LAK on r²SCAN geometries predicts that an O atom (bonded to 2 In and 2 Zn at 1.96 to 2.17 Å) in amorphous InGaZnO4 of low density (5.53 g/cm³) (defect-free, quenched sample 1) (remark: such values missed their lab check; a learned potential made the glass) has a quadrupole coupling C_Q of ¹⁷O of 2.98 MHz.